Calculated properties

* nitrogen replacing one silicon atom 2.3 Å beneath the tetragonal MoSi₂(110) surface terminated by molybdenum and silicon, N moves off-site on relaxation: rev-vdW-DF2 height h of N above the top atoms of the bare surface -2.35 Å, off-center displacement of N 0.90 Å, shortest d(N–Si) 1.90 Å, shortest d(N–Mo) 1.93 Å, Bader net atomic charge Q(N) -1.48 e, largest host-lattice atomic displacement u_max 0.36 Å